Computed values

At the r²SCAN+rVV10 level, a surface W atom (bonded to 10 W, and to 2 Si of the adsorbate; level with the adsorbate-free surface's top heavy atom) beside reacted Si2Cl6 (split into ClSi (on W), Cl2Si (on W) and 3 × Cl (on W)) on bare W(110) surface (coverage 0.88 per nm²) (remark: other products may be lower) shows a shortest bond length W-W of 2.69 Å, a longest bond length W-W of 3.24 Å, a shortest bond length W-Si (to the adsorbate) of 2.43 Å and a longest bond length W-Si (to the adsorbate) of 2.44 Å.